Computed values

crystal; space group; case; functional; remark; result
In₄AuNiCa₂; Amm2; -; optPBE-vdW; -; mean atomic volume 23.4 Å3/atom
Sn₃WS₆Te₂; P3m1; -; r2SCAN+rVV10; -; ΔH_f -0.25 eV/atom
SnGeSeTe; R3m; -; DFT (LDA); -; mean atomic volume 25.6 Å3/atom
Al₂CS; I4̄2d; -; DFT-HSE06; doubtful; hole effective mass (harmonic mean over directions) 0.492 m_0
In₃AuBa; I4mm; (110) biaxial strain, ε = -1%; DFT-HSE06; -; computed band gap 0.00 eV
Ag₄CaP₂; Cmmm; P = 5 GPa; DFT-PBEsol; without LO-TO splitting; highest optical phonon frequency at Γ 446 1/cm
Ni₄ZrHf; F4̄3m; -; DFT (LDA); -; density of states N(E) averaged over approximately E_F ± 0.2 eV 0.872 states/eV per atom
Sc₂InYTe₂; P4mm; -; AM05; -; mean atomic volume 25.5 Å3/atom
CuCdY; I4mm; -; DFT (LDA); -; mean atomic volume 19.1 Å3/atom
cubic YbCsCl₃; -; -; r2SCANh; -; computed band gap 2.31 eV
Cs3RbH4Se4; P1; -; DFT-PBEsol; -; Rb–neighbour distance averaged over the 10 closest atoms 3.527 Å
Co₂Zn₃Y; Cmmm; -; DFT-r2SCAN; without LO-TO splitting; highest optical phonon frequency at Γ 287 1/cm